At the DFT-HSE06 level, KFeF4 [Pmm2] shows a calculated direct gap E_g^dir of 3.13 eV and a density of 3.01 g/cc.
Measurements on FeGe (P6/mmm) find an ordered moment of 1.7 μB (hexagonal, for Fe, neutron diffraction). Measurements on FeGe (B20, P213) find a saturation moment per atom of 0.5 μB (bulk, field-saturated helimagnet). According to DFT-PBE, hexagonal FeGe [P6/mmm] has a largest site-resolved magnetic moment of 1.49 Bohr magnetons, a μ_0M of 0.00 T, a magnitude of the spin polarisation P at the Fermi energy of 0.0 % and an energy gain of the FM state over the most stable alternative spin configuration of -13 meV per magnetic atom.
According to r2SCAN+rVV10, MnF4 [Fdd2] has a density of 3.94 g/cc, a ΔE vs. competing phases of -119 meV per atom and an atomisation energy per atom of 4.01 eV per atom.
According to DFT-PBE, delafossite AgLuO2 has a magnetization M of 0.00 μ_B/atom.